compound  symmetry  case  functional  remark  E_surf [J m-2]
AgPdHf4  P4/mmm  (103) surface  r²SCAN  -  1.79
GdLa2O3  P-3m1  (10-12) surface  r²SCAN  -  0.89
WSrN3  P21/c  (110) surface  r²SCAN+rVV10  perhaps lowered by a distortion  1.05
Ga3CuHf2  Cm  (20-1) surface  r²SCAN  -  1.66
Rh6Sr5O18  Im-3  (110) surface  r²SCAN  perhaps lowered by a distortion  0.99
ZrLa3Sb5  P63/mcm  (11-20) surface  r²SCAN+rVV10  -  0.90
MnFeCo6  Amm2  (211) surface  r²SCAN  -  2.63
PbS2  P-3m1  (0001) surface  r²SCAN+rVV10  -  0.16